NbCrN (P4/nmm), -0.5% biaxial strain in the (001) plane by PET-MAD-S 1.6 (machine-learned potential) => energy relative to the unstrained cell 1.261 meV/atom, mean in-plane stress, positive in tension -3.648 GPa